Simulation summary

The (001) surface of TlCl [Fm-3m] (15.8 Å film) was studied in GW (G0W0 from r2SCAN), where its computed lowest direct band-gap energy E_dir equals 4.541 eV. Measurements on bulk TlCl (Pm-3m) find a smallest direct gap of 3.42 eV.